DFT results

Calculations on SnAu (#221) with hybrid DFT (HSE06) yield a DOS near E$_{F}$ (about ±0.2 eV) of 0.361 states/eV per atom and a ⟨v$_{F}$⟩ of 14.87 10⁵ m/s.

With hybrid DFT (HSE06), we obtain for BaIr4Si4 (I4/m) a DOS near E$_{F}$ (about ±0.2 eV) of 0.262 states/eV per atom.